DFT results

With DFT-r2SCAN, we obtain for Sr9Cd4Bi9 (space group Pbam) (+2% biaxial strain in the (010) plane, other dimensions held) a mean nearest-neighbour (NN) spacing of 3.191 Å, a minimum first-shell coordination distance d_min of Cd of 2.940 Å and a longest center-to-vertex distance in the Cd coordination polyhedron of 3.867 Å. With DFT-r2SCAN, we obtain for rhombohedral LaAlO3 (space group R-3c) (+4.5% shear strain between [0001] and [11-20]) a mean nearest-neighbour (NN) spacing of 2.016 Å, a minimum first-shell coordination distance d_min of La of 2.508 Å and a longest center-to-vertex distance in the La coordination polyhedron of 2.945 Å. Calculations on Pb2MgZnS4 (space group Pm, monoclinic) (at the lattice parameters of Pb2MgZnSe4) with DFT-HSE06 yield a mean nearest-neighbour (NN) spacing of 2.484 Å and a d_avg (S site to first-shell neighbours) of 2.554 Å. With DFT-PBEsol, we obtain for RhCo2Ir9 (space group P4/mmm, tetragonal) (at the lattice parameters of RhCo2Ni9) a mean nearest-neighbour (NN) spacing of 2.455 Å and a mean distance d_avg of the 12 nearest atoms from the Ir site of 2.474 Å. With DFT-r2SCAN, we obtain for A15 V3Si (space group Pm-3n) (+2.25% shear strain between [110] and [001]) a mean nearest-neighbour (NN) spacing of 2.409 Å, a minimum first-shell coordination distance d_min of Si of 2.617 Å and a longest center-to-vertex distance in the Si coordination polyhedron of 2.620 Å. Calculations on Hf2SnGeO8 (space group I-4m2, tetragonal) (sheared by +0.75% between the [110] and [001] axes) with DFT-r2SCAN yield a mean nearest-neighbour (NN) spacing of 1.883 Å, a minimum first-shell coordination distance d_min of Ge of 1.758 Å and a longest center-to-vertex distance in the Ge coordination polyhedron of 1.761 Å. Calculations on Y3Pd3CdPb2 (space group Amm2) (on the lattice of Y3Pd3Zn2Cd) with DFT-r2SCAN yield a mean nearest-neighbour (NN) spacing of 2.805 Å and a mean distance d_avg of the 12 nearest atoms from the Pb site of 3.087 Å. With DFT-r2SCAN, we obtain for Ta3B4 (space group Immm) (+1.5% uniaxial strain along [001], other dimensions held) a mean nearest-neighbour (NN) spacing of 2.080 Å, a minimum first-shell coordination distance d_min of B of 1.830 Å and a longest center-to-vertex distance in the B coordination polyhedron of 1.846 Å.